crystal  symmetry  system  method  result
Rb4O(112)  I4/mmm  -  r2SCAN+rVV10  γ_surf 0.16 J m⁻²
LiGeBO3  P6_3  -  HSE06  electronic part of the relative permittivity (εel) 2.66; lowest Γ-point optical vibrational wavenumber 37 cm⁻¹; maximum zone-center phonon frequency with LO-TO splitting 1396 cm⁻¹
luzonite-type In0.25Ga0.75N  -  -  r2SCAN+rVV10  ρ 6.43 g/cc; E_hull (compound itself excluded from the hull) 53 meV atom⁻¹; cohesive energy 4.38 eV per atom
SnCd5Li6Sb4  I-4  -  r2SCAN+rVV10  ΔHf -0.37 eV per atom
ordered Ge0.25Si0.75  Pna2_1  -  r²SCAN  ε∞ (r2SCAN) 12.21
InRhNbLi  F-43m  carriers: holes  full matrix elements in PBEsol, on HSE06's bands  full-matrix-element hole mobility 410 cm²/Vs
V5WSi2  P-4m2  -  r2SCAN with the coupling to phonons  electronic specific heat coefficient γ calculated with r2SCAN 46.17 mJ/(mol K²)
Cu2Y4O7(40-3)  C2/m  -  r2SCAN+U  γ_surf 0.76 J m⁻²
Fe4MnSc  F-43m  -  PBEsol  lowest principal resistivity ρ_min at 300 K (phonon scattering only) 17.97 micro-ohm cm; average transport spin polarization P (phonon scattering only) 0.00 %; magnitude of the mean spin polarization P of the phonon-limited conductivity 0.00 %; phonon-limited current spin polarization P, maximized over direction 0.00 %
HgAsP(110)  I2_12_12_1  -  r²SCAN  γ_surf 0.39 J m⁻²
Hf4O5N2  I4cm  temperature: 300  r²SCAN  κL,c(300 K) from DFT (r2SCAN) + phonon BTE 6.97 W/(m K)
Ca2H2O  P-3m1  -  HSE06  magnetization M 0.00 μB/atom
RuTlI3  Pnma  -  r2SCAN+rVV10  ρ 7.31 g/cc; E_hull (compound itself excluded from the hull) 55 meV atom⁻¹; cohesive energy 2.97 eV per atom
HfZnO3  R-3c  -  HSE06  calculated minimum direct band gap 5.31 eV
Hf3Sr2O8  C2/m  -  r2SCAN0  static k value 12.7
Ni4Co3LiSi14(112)  C2/m  non-spin-polarized  r²SCAN  γ_surf 1.23 J m⁻²
TlCsBr3  Fm-3m  -  r2SCAN+rVV10  V/N 38.5 Å³/atom
NiBeSi  P42/mmc  -  r²SCAN  magnetization M 0.00 μB/atom
Ni2RuIr2  C2/m  -  r2SCAN+rVV10  ΔHf 0.04 eV per atom
BeZn3Si2O8(01-12)  R3  -  r²SCAN  γ_surf 1.13 J m⁻²
La2Be2GeO7  P-421m  temperature: 300  r²SCAN  highest principal lattice thermal conductivity (LTC) at 300 K from an r2SCAN phonon BTE calculation 7.31 W/(m K); isotropic average of the lattice thermal conductivity tensor at 300 K without isotopic disorder (phonon Boltzmann equation, r2SCAN meta-GGA) 7.03 W/(m K); 4-phonon to total scattering rate ratio for heat-carrying modes (phonon BTE, r2SCAN, 300 K) 4.7 %; phonon mean free path at which the normalized cumulative κL reaches 0.5 (BTE with r2SCAN, T = 300 K) 88.5 nm; a-axis lattice thermal conductivity at 300 K (r2SCAN, phonon BTE) 6.86 W/(m K); κ_lat,b (300 K, BTE, r2SCAN) 6.86 W/(m K)
ZnTiO3 (zinc metatitanate)  Ima2  -  r²SCAN  magnetization M 0.00 μB/atom
Zr2Nb4In  P4/nmm  -  r2SCAN+rVV10  G-modulus 21 GPa; Young's modulus (Y) 61 GPa
SnCdK2TeSeS2  Cm  -  r2SCANh  V/N 29.3 Å³/atom